r2SCAN+rVV10 predicts that a polar Pca2_1 ZrO2(111) slab between the (0001) faces of two ruthenium electrodes shorted together (6 cation planes thick, hcp Ru strained to fit the film, abrupt single-domain model, polarization counted from cubic fluorite, with 1/2 H added for each outermost cation at its top interface, polarized away from the top interface, at the interface that the polarization points toward) (remark: not checked against measurements) has a number of contacts per unit area between film O and electrode Ru atoms of 6.6 per nm², a length of the shortest contact between oxygen in the film and ruthenium in the electrode of 2.03 angstrom, a mean interfacial bond length between film O and electrode Ru of 2.08 angstrom, a number of contacts per unit area between film Zr and electrode Ru atoms of 30.6 per nm², a length of the shortest contact between zirconium in the film and ruthenium in the electrode of 2.97 angstrom and a mean interfacial bond length between film Zr and electrode Ru of 3.36 angstrom.